{"formula": "CrHfB2", "sg": "Amm2", "xc": "r²SCAN", "ε2^inter(0.5 eV)": 34, "ε2^inter(0.75 eV)": 61, "ε2^inter(1 eV)": 47, "ε2^inter(1.25 eV)": 41, "ε2^inter(1.5 eV)": 36, "ε2^inter(2 eV)": 22}
{"formula": "Sn3Ga2", "sg": "R-3c", "xc": "r²SCAN", "total DOS at the Fermi energy calculated with SOC [per eV per atom]": 0.54}
{"formula": "GaNi4Zr", "sg": "F-43m", "xc": "r²SCAN", "intensity reflection coefficient at 450 nm [%]": 54, "intensity reflection coefficient at 550 nm [%]": 51, "intensity reflection coefficient at 633 nm [%]": 56, "intensity reflection coefficient at 650 nm [%]": 57}
{"formula": "BiYSr", "sg": "I4/mmm", "xc": "r2SCAN+rVV10", "ε2^inter(0.5 eV)": 9.7, "ε2^inter(0.75 eV)": 7.9, "ε2^inter(1 eV)": 7.6, "ε2^inter(1.25 eV)": 7.2, "ε2^inter(1.5 eV)": 5.4, "ε2^inter(2 eV)": 4.3}